When 1-octanethiol adsorbed on amorphous HfO2 with 6.7 OH per 100 Å² of surface (2.39 nm² surface unit cell) is calculated with optB88-vdW//r²SCAN+rVV10 (remark: not checked against measurements; one patch of a glass that a learned potential made), the molecular adsorption energy (negative if bound) is -1.67 eV. When bis(ethylcyclopentadienyl)ruthenium adsorbed on a full inhibitor layer of p-toluidine (bound by toluidine → C7H8N* + ½ H2; 4.0 per nm²), less one molecule per cell, on bare (111) face of copper (1.48 nm² surface unit cell) is calculated with transition-state theory on rev-vdW-DF2//r²SCAN+rVV10 (remark: not checked against measurements; with estimated vibrations), the Arrhenius desorption activation energy of the intact molecule at 250 °C is 0.61 eV, the log10 of the rate coefficient for molecular desorption in s⁻¹ at 150 °C is 11.0 and the log10 of the rate coefficient for molecular desorption in s⁻¹ at 250 °C is 12.4.